Calculated properties

Crystal & Symmetry & Case & Functional & Remark & Magnetic moment [μB per atom] \\
\hline
GaCo$_{2}$Mn$_{4}$Si & P-4m2 & +1.2% isotropic strain within the (001) plane & GGA-PBEsol & doubtful & 0.63 \\